First-principles data

Crystal & System & Method & Remark & Segregation energy from its most stable form, which pushes one Co off its site into an interstice, in bulk CoSi2 (negative if bound) (most stable site) [eV] \\
\hline
interstitial carbon at the Σ = 11 (113)[1-10] symmetrical tilt grain boundary in fluorite-type CoSi2 & one solute atom per 0.94 nm² & PBEsol & not checked against measurements; it's nearly two separate defects in one place & -0.69 \\